formula	system	method	remark	result
SiPh(OMe)3 adsorbed on bare W(110)	molecular adsorption, coverage 0.67 nm⁻²	r²SCAN+rVV10	-	shortest C-W bond length between adsorbate and surface 2.18 Å; shortest O-W bond length between adsorbate and surface 2.25 Å; largest-magnitude change in C-C bond length on adsorption (signed) 0.075 Å; largest Si-C bond length change, adsorbed minus free molecule -0.052 Å; largest Si-O bond length change, adsorbed minus free molecule 0.048 Å
a free-standing (001) film of 6 cation layers cut from monoclinic (P21/c) ZrO2	at -3% biaxial strain, bare	r²SCAN+rVV10	not checked against measurements	separation of cation layers 1 and 2 (layer 1 outermost, mean of the two faces) 2.718 Å; separation of cation layers 2 and 3 (layer 1 outermost, mean of the two faces) 2.710 Å; separation of cation layers 3 and 4 (layer 1 outermost, mean of the two faces) 2.705 Å
Nb on Mo's site beside a vacancy of Te in free-standing monolayer 2H-MoTe2	-	rev-vdW-DF2	such values missed their lab check	charge-state transition level (1−/2−) referenced to the VBM 1.76 eV; charge-state transition level (1−/2−) under the CBM -0.65 eV; (-1/-2) transition level referenced to vacuum -3.32 eV
Cu2O(100) with 5.6 bridging OH per nm² (a model of copper's native oxide)	reaction C4H10O3P* + H2O → BuPO3H2 + OH* at a full inhibitor layer of butylphosphonic acid (bound by BuPO3H2 + OH* → PC4H10O3* + H2O; 5.6 per nm²), 1.43 nm² cell, gas at 10 Pa	transition-state theory on HSE06-D3(BJ)//r²SCAN+rVV10	r2SCAN+rVV10 missed its lab check on layers' densities and losses; a higher saddle may lie on the way	log10 of the net turnover frequency in s⁻¹ at 150 °C, neglecting competing reactions -14.4; log10 of the net turnover frequency in s⁻¹ at 250 °C, neglecting competing reactions -11.5; log10 of the net turnover frequency in s⁻¹ at 350 °C, neglecting competing reactions -9.5; log10 of the net turnover frequency in s⁻¹ at 450 °C, neglecting competing reactions -8.1
Si(110):H (1 H per top Si)	etch step (*Si)(*SiH)SiF2 + HF(g) + HF(g) → (*SiH)SiF3 + *SiH + HF(g) (HF breaking the Si-Si back bond, with a second HF as the proton's relay; once the site has reacted with 1 HF), 1.25 nm² surface cell	transition-state theory on HSE06-D3(BJ)//r²SCAN+rVV10 with a ωB97M-V cluster correction	r2SCAN+rVV10 missed its lab check on barriers; a higher saddle may lie on the way	log10 of the forward rate constant (s⁻¹) at 25 °C, starting from the adsorbed reactant -12.1; log10 of the forward rate constant (s⁻¹) at 250 °C, starting from the adsorbed reactant -1.6; log10 of the forward rate constant (s⁻¹) at 600 °C, starting from the adsorbed reactant 4.0
organosilicate glass (SiCOH) with two methyl groups to three Si (modelled as Si27C18O45H54)	reaction Si-O + HBr → Si-Br + H-O of one molecule with one Si-O bond, at one 1.62 Å bond picked as typical, with the attacked Si bonded to 3 O and 1 C, and the leaving O to 2 Si at an angle of 150° to the bond	r²SCAN on r²SCAN+rVV10 geometries	not checked against measurements; the glass is a bond-switching model	reactant complex energy with respect to the isolated molecule and the empty glass 0.02 eV
Si0.5Ge0.5(100)-(2×1), with one H on each dimer atom, then modified (H replaced by Cl: 6.5 per nm²)	recoil ejection of Cl from the surface, kick along the outward normal to the Cl atom, which has 1 Cl-Ge bond to the surface and is outermost, 1.22 nm² cell at 0 K, one trajectory after a recoil of 4.014 eV	r²SCAN molecular dynamics	-	out-of-plane kinetic energy of the chlorine atom at 13.19 fs 3.00 eV; out-of-plane kinetic energy of the chlorine atom at 25.17 fs 2.04 eV; out-of-plane kinetic energy of the chlorine atom at 43.24 fs 1.15 eV; out-of-plane kinetic energy of the chlorine atom at 66.26 fs 0.68 eV; out-of-plane kinetic energy of the chlorine atom at 94.08 fs 0.45 eV
w-Al₀.₆₇Sc₀.₃₃N:Ga with Ga at 16.7% of cation sites	zero stress, one Al₂₄Sc₁₆Ga₈N₄₈ special quasirandom structure (SQS)	r²SCAN+rVV10	this method missed its lab check	square of the thickness-mode electromechanical coupling factor kt 17.9 %
bare Co(0001)	HfCl4 adsorbed on a full inhibitor layer of ethanol (bound by EtOH → C2H5O* + ½ H2; 5.4 per nm²), less one molecule per cell,, 1.47 nm² cell, gas at 10 Pa	transition-state theory on optB88-vdW//r²SCAN+rVV10	not checked against measurements; it binds more strongly between the inhibitors; rates may be too high at low temperature; the reference layer relaxed to a lower form; with estimated vibrations	log₁₀ of the equilibrium fractional surface coverage of the undissociated molecule at 250 °C, reactions excluded -9.1
gaseous Fe(Me-amd)3	Me-amd: N,N'-dimethylacetamidinato	ωB97M(2)//PBE0-D3(BJ)	a ground state's spin is unsure	energy of the doublet relative to the sextet -67.1 kJ/mol; energy of the quartet relative to the sextet 12.0 kJ/mol
clean NiSi(010) (Pnma setting, b the shortest axis)	Cl atom (in Cl2P; bonded to P, and to Ni of the surface) of reacted PCl3 (split into Cl2P (on Ni and Si) and Cl (on Si)), surface coverage 0.89 nm⁻²	r²SCAN+rVV10	the thin slab distorts; the surface is metastable, as it has a lower form; other products may be lower	bond distance R(Cl–P) 2.12 Å; distance from adsorbate Cl to the bonded surface Ni atom 2.50 Å; vertical distance above the highest heavy atom of the adsorbate-free surface 2.2 Å
amorphous Sc₂O₃ with one added Cu atom	q = +1, EF = Eg/2 above the VBM, average of the lowest-energy sites of all cells	DD-PBE0 on r²SCAN geometries	not checked against measurements; a learned potential made the glass	dissolution energy with respect to a free Cu atom -2.37 eV
otherwise hydrogen-terminated Ge(001) 2x1 surface	reaction Si2H6(g) → SiH3* + SiH3* (dissociative adsorption) at the two atoms of one dimer (bare Ge and bare Ge), 2.56 nm² surface cell	r²SCAN+rVV10	-	ZPE correction to the activation barrier, relative to the adsorbed state 0.02 eV; difference in zero-point energy between the transition state and the separated reactants 0.03 eV; change in zero-point energy on adsorption, before reaction 0.02 eV; ZPE correction to the reaction energy, separated reactants → product 0.03 eV
the gas-phase dissociative ionization e⁻ + HfCl(OMe)3 → HfCl(OMe)2⁺ + OCH3 + 2 e⁻	-	ωB97M-V//ωB97X-D3(BJ)	not checked against measurements	reaction threshold energy from thermochemistry at 0 K 11.64 eV
gas-phase bond fission of CCl₃O yielding COCl₂ + Cl	parent molecule: trichloromethoxy radical	CCSD(T)//ωB97X-D3(BJ)	not checked against measurements	bond dissociation energy at 0 K -0.75 eV
low-density amorphous SiO₂	one Ar atom, lowest-energy interstitial site of one cell, centre 3.45 Å from the nearest pristine host atom, shortest contact with the host Ar···O 3.46 Å, static configuration	r²SCAN+rVV10	the glass is a bond-switching model	rigid-host harmonic ω_max of the guest 40 1/cm; harmonic wavenumber ν̃ of the 2nd highest guest mode in a rigid glass matrix 20 1/cm
aluminum with 3 N(CH₃)₂ ligands on the Al/Sc-terminated Al₃Sc(111) surface	-	rev-vdW-DF2	-	change in zero-point vibrational energy (ZPVE) upon adsorption 0.01 eV; net Bader charge of the adsorbate -0.54 e; ΔΦ_ads at an area of 2.03 nm² per adsorbate -0.43 eV; highest-frequency harmonic mode of the adsorbate 3029 1/cm
Sn-substituted perovskite BaTiO₃ (2 Sn on Ti sites per 8 formula units)	one quasi-random structure, cell and atomic positions fully optimized	HSE06 on r²SCAN+rVV10 geometries	not checked against measurements	energy with respect to 0.75 BaTiO₃ + 0.25 BaSnO₃ in their perovskite phases -5.1 meV per formula unit
CO loss from Mo(CO)₆* to give Mo(CO)₅* and CO* on Mo(110) with a pre-existing adlayer of 4.6 CO per nm²	surface cell area 1.75 nm²	harmonic transition-state theory on RPBE//rev-vdW-DF2	the barrier may be too high, as the path starts above the reactants' lowest state; may be too fast, as any rise to the separated fragments isn't counted	lg(k_fwd/s⁻¹) at 200 °C 9.1; lg(k_fwd/s⁻¹) at 300 °C 9.7; lg(k_fwd/s⁻¹) at 400 °C 10.2; log10 γ (reaction probability per gas-phase collision with the surface, no blocking by the layer, 300 °C) 0.0
a-In-Zn-O (cation ratio In:Zn = 1:1)	Zn atom (bonded to 4 O; 3.96 Å from the defect) at an O vacancy (charge 0; the missing O was bonded to 2 In and 1 Zn; nearest metals In at 1.7 Å, Zn at 2.0 Å, In at 2.2 Å, In at 3.1 Å and Zn at 3.8 Å)	HSE06 on r²SCAN geometries	such values missed their lab check; a learned potential made the glass	C_Q(⁶⁷Zn) -14.2 MHz
clean Cu(111) surface	surface Cu atom (bonded to 9 Cu, and to 2 C of the adsorbate; 0.1 Å above the adsorbate-free surface's top heavy atom) beside reacted MgCp2 (split into C5H5Mg (on Cu) and C5H5 (on Cu)), surface coverage 1.14 nm⁻²	RPBE ΔSCF on r²SCAN+rVV10 geometries	its lab check passed, but had no case like this; other products may be lower	Cu 2p3/2 core-level binding energy relative to EF (calibrated against one experimental peak) 932.75 eV; Cu 2p3/2 binding energy shift relative to the substrate peak -0.06 eV
gaseous TeOCl⁺	cation of: chlorooxotellurium	ωB97M-V//ωB97X-D3(BJ)	-	spin multiplicity of the lowest electronic state 1
an isolated pair of neutral H and Pt atoms	lowest electronic state found, head-on collision, by centre-of-mass energy	scalar-relativistic CCSD(T)	not checked against measurements; lacks spin-orbit coupling, which matters here	minimum internuclear distance at a collision energy of 1 eV 1.077 Å; minimum internuclear distance at a collision energy of 3 eV 1.022 Å; minimum internuclear distance at a collision energy of 10 eV 0.902 Å; minimum internuclear distance at a collision energy of 30 eV 0.740 Å; minimum internuclear distance at a collision energy of 100 eV 0.543 Å
gas-phase dissociative electron attachment e⁻ + ZrMe4 → ZrMe3⁻ + CH3	-	ωB97M-V//ωB97X-D3(BJ)	not checked against measurements	reaction threshold energy from thermochemistry at 0 K 2.78 eV